r2SCAN run on tetragonal VMn4N5 in No. 139 finished: net magnetization = 0.00 μB per atom
r2SCAN run on IrPtAlSi3 in R3m finished: net magnetization = 0.00 μB per atom
HSE06+D3 run on Cd5(SH)2S3BrCl in Pmn21 finished: formation energy from the elements = -0.69 eV atom⁻¹
r2SCAN run on rhombohedral SnNbTaC in No. 166 finished: average volume per atom = 16.4 Å^3/atom